compound	symmetry	case	method	calculated band gap [eV]
Cr2Mn3Al	P4/mmm	at 20 GPa	HSE06	0.00
Cu₂CdHfSe₂Te₂	Fmm2	(001) plane strained biaxially by -0.5%	LDA	0.67